First-principles data

| crystal | case | functional | remark | result |
|---|---|---|---|---|
| decomposition of adsorbed Co(CO)3(NO) to adsorbed Co(CO)2(NO) and CO over Co/Si-terminated CoSi(100) with 13.7 preadsorbed silicon atoms per square nanometer | A = 1.17 nm² | harmonic transition-state theory on RPBE//rev-vdW-DF2 | an adsorbed state may be short-lived; may be too fast, as any rise to the separated fragments isn't counted | 200 °C forward rate constant, log10(k/s⁻¹) 9.0; 300 °C forward rate constant, log10(k/s⁻¹) 9.9; 400 °C forward rate constant, log10(k/s⁻¹) 10.4 |
| the reaction Ru(cod)(CO)3* → Ru(cyclo[CCH2CH2CHCHCH2CH2CH])(CO)3* + H* on Ru(0001) precovered with 10.1 H per nm² | 1.59 nm² cell, cod: 1,5-cyclooctadiene | harmonic transition-state theory on RPBE//rev-vdW-DF2 | a bond is so stretched that an adsorbate may be little more than its pieces; a ligand is bound by another atom than usual; the barrier may be far too high, as the path may not begin at the reactant's lowest pose; the search may have missed a lower arrangement of the layer; only an estimate, as no saddle converged; may be too fast, as any rise to the separated fragments isn't counted | 200 °C forward rate constant, log10(k/s⁻¹) 7.0; 300 °C forward rate constant, log10(k/s⁻¹) 8.1; 400 °C forward rate constant, log10(k/s⁻¹) 8.8 |
| loss of one N atom from adsorbed NH2N to the Ir(100) surface, leaving NH2* and N* | - | harmonic transition-state theory on RPBE//rev-vdW-DF2 | - | 200 °C forward rate constant, log10(k/s⁻¹) 5.6; 300 °C forward rate constant, log10(k/s⁻¹) 6.7; 400 °C forward rate constant, log10(k/s⁻¹) 7.5; log10 of the site-normalized backward rate constant in s⁻¹ at unit coverages, 300 °C -2.0 |
| decomposition CCHCHCC* → CHCHC* + C2* on CuAl(001) in its η2 phase (Al/Cu-terminated, axes b < c < a) | - | harmonic transition-state theory on optB88-vdW//rev-vdW-DF2 | the same calculation in rev-vdW-DF2 missed its lab check on barriers | 200 °C forward rate constant, log10(k/s⁻¹) -5.4; 300 °C forward rate constant, log10(k/s⁻¹) -2.3; 400 °C forward rate constant, log10(k/s⁻¹) -0.1; log10 of the site-normalized backward rate constant in s⁻¹ at unit coverages, 300 °C 7.6 |
| Ti(CH3)Cl3* + Al* → Ti(CH3)Cl2* + AlCl* on Al-terminated Al3Ti(110) with an Al precoverage of 17.1 per nm² | A = 1.4 nm² | harmonic transition-state theory on rev-vdW-DF2 | this method missed its lab check on clean surfaces' barriers; the surface itself rearranges; the layer rearranges into a higher form than its reference, and a lower one may exist; the program warned about an electronic state; the barrier may be too low, as DFT didn't follow the whole path; DFT didn't follow the whole path; may be too fast, as any rise to the separated fragments isn't counted | log10(k_f/s⁻¹) at 200 °C, per site at unit coverages 11.3; log10(k_f/s⁻¹) at 300 °C, per site at unit coverages 11.5; log10(k_f/s⁻¹) at 400 °C, per site at unit coverages 11.6 |
| the reaction chd* → cyclo[CH2CHCHCHCHCH]* + H* on Rh(111) precovered with 11.9 H per nm² | 1.01 nm² cell, chd: 1,3-cyclohexadiene | harmonic transition-state theory on RPBE//rev-vdW-DF2 | may be too fast, as any rise to the separated fragments isn't counted | 200 °C forward rate constant, log10(k/s⁻¹) 7.3; 300 °C forward rate constant, log10(k/s⁻¹) 8.2; 400 °C forward rate constant, log10(k/s⁻¹) 8.9 |
| F elimination from adsorbed SiF2CH3 to adsorbed SiFCH3 on Si-terminated ZrSi2(021) (lattice axes c < a < b) | - | harmonic transition-state theory on optB88-vdW//rev-vdW-DF2 | the same calculation in rev-vdW-DF2 missed its lab check on barriers | 200 °C forward rate constant, log10(k/s⁻¹) 1.0; 300 °C forward rate constant, log10(k/s⁻¹) 3.0; 400 °C forward rate constant, log10(k/s⁻¹) 4.4; log10 of the site-normalized backward rate constant in s⁻¹ at unit coverages, 300 °C 4.2 |
| reaction of adsorbed Hf(NH3)F2 to give adsorbed Hf(NH2)(HF)F on a slab of HfN(100) terminated by Hf/N | - | harmonic transition-state theory on r2SCAN+rVV10//rev-vdW-DF2 | the same calculation in rev-vdW-DF2 missed its lab check on barriers; the path's real top is probably higher; probably too high; only an estimate, as no saddle converged | 200 °C forward rate constant, log10(k/s⁻¹) -13.5; 300 °C forward rate constant, log10(k/s⁻¹) -8.7; 400 °C forward rate constant, log10(k/s⁻¹) -5.3; 300 °C reverse rate constant, log10(k/s⁻¹) 4.5 |
| WCl5(a) → WCl4(a) + Cl(a) on Si-terminated t-WSi2(112) predosed to a coverage of 5.6 I atoms/nm² | A = 1.24 nm² | harmonic transition-state theory on rev-vdW-DF2 | this method missed its lab check on clean surfaces' barriers; the surface itself rearranges; the layer rearranges into a higher form than its reference, and a lower one may exist; the layer has a lower arrangement that the search missed; may include a further rebuilding of the surface; may be too fast, as any rise to the separated fragments isn't counted | 200 °C forward rate constant, log10(k/s⁻¹) 9.8; 300 °C forward rate constant, log10(k/s⁻¹) 10.3; 400 °C forward rate constant, log10(k/s⁻¹) 10.6 |
| CH2C(CH2)NCCH2* fragmentation step giving CH2CNCCH2* + CH2* on a CoSi2(110) slab with an Co/Si mixed termination | - | harmonic transition-state theory on r2SCAN+rVV10//rev-vdW-DF2 | the same calculation in rev-vdW-DF2 missed its lab check on barriers | 200 °C forward rate constant, log10(k/s⁻¹) -0.6; 300 °C forward rate constant, log10(k/s⁻¹) 1.9; 400 °C forward rate constant, log10(k/s⁻¹) 3.6; log10 of the site-normalized backward rate constant in s⁻¹ at unit coverages, 300 °C -0.1 |
| the reaction CH3CH2CH2* → CH3CHCH2* + H* on Al-terminated D023-ZrAl3(110) | - | harmonic transition-state theory on rev-vdW-DF2 | this method missed its lab check on barriers | 200 °C forward rate constant, log10(k/s⁻¹) 3.4; 300 °C forward rate constant, log10(k/s⁻¹) 5.1; 400 °C forward rate constant, log10(k/s⁻¹) 6.2; log10 of the site-normalized backward rate constant in s⁻¹ at unit coverages, 300 °C 5.5 |
| Ru(CH2C(CH)CH2)* → Ru* + CH2C(CH)CH2* on RuAl(110) (mixed Al/Ru termination) | - | harmonic transition-state theory on optB88-vdW//rev-vdW-DF2 | the same calculation in rev-vdW-DF2 missed its lab check on barriers; the barrier may be far too high, as the path may not begin at the reactant's lowest pose | 200 °C forward rate constant, log10(k/s⁻¹) 1.9; 300 °C forward rate constant, log10(k/s⁻¹) 3.8; 400 °C forward rate constant, log10(k/s⁻¹) 5.2; log10 of the site-normalized backward rate constant in s⁻¹ at unit coverages, 300 °C 8.6 |
| reaction Ni(iPr-amd)2* + H* → Ni(iPr-amd)* + HiPr-amd* on Al-terminated NiAl(100) | HiPr-amd: N,N'-diisopropylacetamidine, iPr-amd: N,N'-diisopropylacetamidinate | harmonic transition-state theory on r2SCAN+rVV10//rev-vdW-DF2 | the same calculation in rev-vdW-DF2 missed its lab check on barriers; an adsorbed state has a lower form, perhaps behind a barrier; the path may rise further; a lower minimum lies just before the saddle; only an estimate, as no saddle converged | log10(k_f/s⁻¹) at 200 °C, per site at unit coverages 13.0; log10(k_f/s⁻¹) at 300 °C, per site at unit coverages 13.1; log10(k_f/s⁻¹) at 400 °C, per site at unit coverages 13.1 |
| TaBr5* + Si* → TaBr4* + SiBr* on Si-terminated TaSi2(10-12) with a Si precoverage of 11.8 per nm² | A = 1.53 nm² | harmonic transition-state theory on RPBE//rev-vdW-DF2 | the surface itself rearranges; may be too fast, as any rise to the separated fragments isn't counted | log10(k_f/s⁻¹) at 200 °C, per site at unit coverages 8.9; log10(k_f/s⁻¹) at 300 °C, per site at unit coverages 9.6; log10(k_f/s⁻¹) at 400 °C, per site at unit coverages 10.1 |
| the reaction CH3NH* → CH2NH* + H* on Al-terminated Ni2Al3(10-11) | - | harmonic transition-state theory on rev-vdW-DF2 | this method missed its lab check on barriers; the barrier may be too low, as DFT didn't follow the whole path | 200 °C forward rate constant, log10(k/s⁻¹) 0.1; 300 °C forward rate constant, log10(k/s⁻¹) 2.4; 400 °C forward rate constant, log10(k/s⁻¹) 4.0; log10 of the site-normalized backward rate constant in s⁻¹ at unit coverages, 300 °C 1.9 |
| *CHCHCHCHCH + *O → *CHCHCHCHC + *OH on Pt(111) | - | harmonic transition-state theory on RPBE//rev-vdW-DF2 | - | log10(k_f/s⁻¹) at 200 °C, per site at unit coverages 0.9; log10(k_f/s⁻¹) at 300 °C, per site at unit coverages 3.1; log10(k_f/s⁻¹) at 400 °C, per site at unit coverages 4.6; log10 of the site-normalized backward rate constant in s⁻¹ at unit coverages, 300 °C 1.5 |
| reaction Ti(N(CH3)2)2Cl2* → Ti(CH3NCH2)(N(CH3)2)Cl2* + H* on Si-terminated C54-TiSi2(111) precovered with 5.1 I per nm² | A = 1.36 nm² | harmonic transition-state theory on optB88-vdW//rev-vdW-DF2 | the same calculation in rev-vdW-DF2 missed its lab check on clean surfaces' barriers; may be too fast, as any rise to the separated fragments isn't counted | 200 °C forward rate constant, log10(k/s⁻¹) 0.1; 300 °C forward rate constant, log10(k/s⁻¹) 2.1; 400 °C forward rate constant, log10(k/s⁻¹) 3.6; log10 of the reactive sticking coefficient at 300 °C, neglecting site blocking by the layer -8.6 |
| reaction Cu(P(CH3)3)(Cp)* → Cu(Cp)* + P(CH3)3* on Al/Cu-terminated θ-CuAl2(101) | - | harmonic transition-state theory on RPBE//rev-vdW-DF2 | a bond is so stretched that an adsorbate may be little more than its pieces | 200 °C forward rate constant, log10(k/s⁻¹) 7.0; 300 °C forward rate constant, log10(k/s⁻¹) 8.1; 400 °C forward rate constant, log10(k/s⁻¹) 8.8 |
| MoO2Br2(ads) → MoO2Br(ads) + Br(ads) on Mo(110) at a C2H5 precoverage of 3.6 nm⁻² | A = 1.12 nm² | harmonic transition-state theory on rev-vdW-DF2 | this method missed its lab check on clean surfaces' barriers; the layer rearranges into a higher form than its reference, and a lower one may exist; the saddle has no imaginary mode on a rigid slab; may be too fast, as any rise to the separated fragments isn't counted | 200 °C forward rate constant, log10(k/s⁻¹) 8.4; 300 °C forward rate constant, log10(k/s⁻¹) 9.1; 400 °C forward rate constant, log10(k/s⁻¹) 9.7 |
| *SiI2CH3 → *SiICH3 + *I on the Si/Ti-terminated Ti5Si3(0001) facet | - | harmonic transition-state theory on optB88-vdW//rev-vdW-DF2 | the same calculation in rev-vdW-DF2 missed its lab check on barriers; the program warned about an electronic state; no saddle was found on the path | 200 °C forward rate constant, log10(k/s⁻¹) 6.7; 300 °C forward rate constant, log10(k/s⁻¹) 8.1; 400 °C forward rate constant, log10(k/s⁻¹) 9.0; log10 of the site-normalized backward rate constant in s⁻¹ at unit coverages, 300 °C -2.7 |
| loss of one H atom from adsorbed CH2CCH2 to the Co(0001) surface, leaving CH2CCH* and H* | - | harmonic transition-state theory on optB88-vdW//rev-vdW-DF2 | the same calculation in rev-vdW-DF2 missed its lab check on barriers; the program warned about an electronic state; the saddle is mainly another motion than the bond's breaking | 200 °C forward rate constant, log10(k/s⁻¹) 9.9; 300 °C forward rate constant, log10(k/s⁻¹) 10.4; 400 °C forward rate constant, log10(k/s⁻¹) 10.8 |
| reaction SiHCl3* → SiCl3* + H* on Si-terminated IrSi(011) (axes b < a < c) precovered with 7.6 Cl per nm² | A = 1.57 nm² | harmonic transition-state theory on r2SCAN+rVV10//rev-vdW-DF2 | the same calculation in rev-vdW-DF2 missed its lab check on clean surfaces' barriers; the layer rearranges into a higher form than its reference, and a lower one may exist; may be too fast, as any rise to the separated fragments isn't counted | 200 °C forward rate constant, log10(k/s⁻¹) 0.1; 300 °C forward rate constant, log10(k/s⁻¹) 2.0; 400 °C forward rate constant, log10(k/s⁻¹) 3.4; log10 of the reactive sticking coefficient at 300 °C, neglecting site blocking by the layer -11.5 |
| dissociation of C2H5* into C2H4* and H* on the Si-terminated HfSi(210) surface (lattice parameters b < c < a) | - | harmonic transition-state theory on rev-vdW-DF2 | this method missed its lab check on barriers | 200 °C forward rate constant, log10(k/s⁻¹) 9.8; 300 °C forward rate constant, log10(k/s⁻¹) 10.4; 400 °C forward rate constant, log10(k/s⁻¹) 10.9; log10 of the site-normalized backward rate constant in s⁻¹ at unit coverages, 300 °C 10.0 |
| bond cleavage in adsorbed CH3CH2CH2CH yielding CH3CH2CH2C* + H* on the Mo/Si termination of tetragonal MoSi2(110) | - | harmonic transition-state theory on rev-vdW-DF2 | this method missed its lab check on barriers | 200 °C forward rate constant, log10(k/s⁻¹) 11.5; 300 °C forward rate constant, log10(k/s⁻¹) 11.8; 400 °C forward rate constant, log10(k/s⁻¹) 12.0; log10 of the site-normalized backward rate constant in s⁻¹ at unit coverages, 300 °C 6.9 |